DFT results

cubic strontium zirconate in Pm$\bar{3}$m; PBE0@PBE; calculated bandgap 5.88 eV